DFT results

ordered In0.6Ga0.4P0.4Sb0.6 (C2, #5), -1.6% equibiaxial strain in (010); r2SCAN meta-GGA; calculated smallest direct gap 0.565 eV
AlNb6W (Cmmm, #65); r2SCAN meta-GGA; electron-phonon mass enhancement parameter λ 0.519; conduction-electron mean free path at room temperature 4.168 nm
FSeY (P63mc, #186); SCAN; electron band mass 1.16 m_e
CuGa3Sr2 (P-6m2, #187); DFT-LDA (remark: doubtful: it relaxed to a cell whose proportions differ from the given one's by over 8%); D(E) averaged from about 0.2 eV below to about 0.2 eV above EF 0.707 states/eV per atom
RhTa2V (P4/mmm, #123); rSCAN; ΔEf -0.33 eV atom⁻¹
LaSi6Y2 (P6/mmm, #191); DFT (PBEsol); ΔEf -0.64 eV atom⁻¹
CoMoNb2 (P4/mmm, #123), ε_[001] = +3.6%, uniaxial; HSE06 hybrid DFT; total magnetic moment per atom 0.37 Bohr magnetons per atom
ordered Cd0.25Zn0.75Se (P-4m2, #115); CHGNet 0.3.0 (machine-learned potential); cell volume per atom 25.1 Å3/atom
CScY2Zn (P4/mmm, #123); PET-MAD-S 1.6 (machine-learned potential) (remark: without LO-TO splitting); top zone-centre optical mode 478 cm^-1
Ca2CdTeO6 (R3); r2SCAN meta-GGA; ΔEf -2.15 eV atom⁻¹
C3Cr2Ta2 (C2/m, #12), +2% equibiaxial strain in (010); r2SCAN meta-GGA (remark: without LO-TO splitting); top zone-centre optical mode 709 cm^-1
ordered Ta0.25Nb0.75W0.5Mo0.5 (I4mm, #107); MACE-MPA-0 (machine-learned potential); bulk modulus B0 269 GPa
Ca3SSe2 (P-3m1, #164); PET-OMat-S+D3(BJ) (machine-learned potential); ΔEf -2.17 eV atom⁻¹
AuNO3 (R-3c, #167); DFT (PBEsol); cell volume per atom 13.1 Å3/atom
CIn2OTi4 (P-3m1, #164); HISS; calculated electronic band gap 0.00 eV
CsRbHCl (R3m), -0.8% biaxial strain in the (0001) plane; evGW0@r2SCAN; calculated electronic band gap 6.14 eV
TiCu2Al (F-43m); r2SCAN meta-GGA (remark: without LO-TO splitting); top zone-centre optical mode 356 cm^-1
BiCuO8W2 (P1, #1); r2SCAN meta-GGA; wavenumber of the lowest-lying optical phonon at the Brillouin zone centre (negative if imaginary) 41.82 cm^-1; average ε∞ 6.020; orientationally averaged refractive index in the long-wavelength limit 2.454
ClIn (Cmcm, #63), +1.5% (001) biaxial strain, out-of-plane dimension fixed; r2SCAN meta-GGA; energy difference ΔE with respect to the unstrained lattice 1.152 meV per atom; mean in-plane normal stress in the tension-positive convention 0.399 GPa
TaMnIrTl (F-43m); HSE06 hybrid DFT; calculated electronic band gap 0.69 eV
ordered Sc0.5Al0.5N (P4/mmm, #123), +2.4% equibiaxial strain in (001); PET-MAD-S 1.6+D3(BJ) (machine-learned potential); energy difference ΔE with respect to the unstrained lattice 15.53 meV per atom; mean in-plane normal stress in the tension-positive convention 9.887 GPa
AlB3Ga3N7 (R3m, #160), at a pressure of 8 GPa; DFT (PBEsol) (remark: without LO-TO splitting); top zone-centre optical mode 1226 cm^-1
ordered K2Si0.5Ge0.5Sb2 (I222, #23), in the unit cell of K4SiGeAs4; HSE06 hybrid DFT; calculated electronic band gap 0.75 eV
Ca3MgO4 (Cmmm, #65), ε_[001] = +1.6%, uniaxial; DFT (PBEsol) (remark: without LO-TO splitting); top zone-centre optical mode 516 cm^-1